DFT results

Formula; Space group; System; Functional; Remark; Result
HfNi₂Cu; I4/mmm, no. 139; (1 0 0) face, 5.6 Å film; AM05; -; density of states within about 0.2 eV of the Fermi level 0.912 states/eV per atom
PtSe2; R-3m; sheet, 1 layer; hybrid DFT (HSE06); -; calculated smallest direct gap 2.278 eV
PdAl₂; Fm3̄m, no. 225; Mn-on-Al substitution, 1 in 32; r2SCAN+rVV10; doubtful; density of states within about 0.4 eV of the Fermi level 0.346 states/eV per atom
Zr₂TiNbN₄; P4mm, no. 99; -; rev-vdW-DF2; -; density of states within about 0.2 eV of the Fermi level 0.366 states/eV per atom
InAl₄Sb₅; I4̄, no. 82; (1 0 0) face, 19.7 Å film; TASK; -; electron affinity 4.05 eV
CaAu7; Fm-3m; neutral Au vacancy (next to 10 Au and 2 Ca), 32-atom cell, Au-rich; SevenNet-l3i5 (machine-learned potential); -; formation energy 0.35 eV
Y₂PtSi; Amm2, no. 38; (0 1 0) face, 4.0 Å film; TASK; -; electron affinity 0.91 eV
InAlPSb; P3m1; (11-20) surface, 10.6 Å film; HISS; -; calculated smallest direct gap 1.818 eV
InGa₅PAs₅; P2, no. 3; Fe-on-Ga substitution (site 2 of 3), 1 in 10; DFT (r2SCAN); -; "net spin moment of the cell 4.996 μB; largest spin moment on one atom 3.611 μB"
La₃Cu₄Zn₇; C2/m, no. 12; neutral La-on-Cu antisite defect (9-fold site), 28-atom cell, from the pure elements; DFT (PBEsol); doubtful: it relaxed to a cell whose proportions differ from the given one's by over 8%; formation energy 1.08 eV
TeSO4; Ima2; -; r2SCAN+D3(BJ); doubtful: it includes the strain energy of another functional's geometry; formation energy -1.11 eV/atom
AuGaS2; Ibam; -; r2SCAN+D3(BJ); -; volume 21.5 Å³/atom
KLiPdCl6; P312; -; hybrid DFT (HSE06); -; "lattice constant a 6.385 Å; lattice constant c 6.963 Å"
Ga₃AlB₄N₈; P3m1, no. 156; Si-on-B substitution (site 2 of 4), 8.33% Si; TASK; -; "calculated widest gap near the Fermi level 3.654 eV; calculated gap between filled and empty levels 0.000 eV"
BaMgBiH; P4/nmm, no. 129; (1 0 0) face, 9.4 Å film; MS-B86bl; -; electron affinity 2.02 eV
BiSbAs₂; R3m, no. 160; Sn-on-Sb substitution, 1 in 7; r2SCAN+D3(BJ); -; "lattice constant a 4.002 Å; lattice constant c 24.05 Å; mean distance from the doped site to its 3 nearest neighbours 2.749 Å; change in volume per atom -0.980 %"
Y2RhSi2; C2/m; Pt substituting for Rh, 1 in 6; hybrid DFT (HSE06); -; substitution energy -0.27 eV
CoAg; P3m1; (11-20) surface, 6.7 Å film; DFT (PBEsol); -; net magnetic moment 0.88 μB/atom
Nb₂W₂S₇Te; P3m1, no. 156; -; r2SCAN+D3(BJ); -; density of states within about 0.4 eV of the Fermi level 0.428 states/eV per atom
Li₂AgAsSe₂S₂; Fmm2, no. 42; -; hybrid DFT (HSE06); -; calculated band gap 2.26 eV
Si₃C₂Ge; Pmn2₁, no. 31; -; DFT (r2SCAN); -; density of states within about 0.4 eV of the Fermi level 0.102 states/eV per atom
SrMgCu₂Si₂; P3̄m1, no. 164; Sn-on-Mg substitution, 1 in 4; DFT (PBEsol); -; density of states within about 0.4 eV of the Fermi level 0.413 states/eV per atom
ZrNiSi; Pnma, no. 62; neutral native Ni interstitial, 24-atom cell, from the pure elements; MS-B86bl; doubtful: it includes the strain energy of another functional's geometry; formation energy 2.27 eV
SrPt₂B; P3₂12, no. 153; Cl-on-B substitution, 1 in 9; DFT (r2SCAN); doubtful: the result may have an error that comes from the set-up or the analysis; mean distance from the doped site to its 4 nearest neighbours 2.624 Å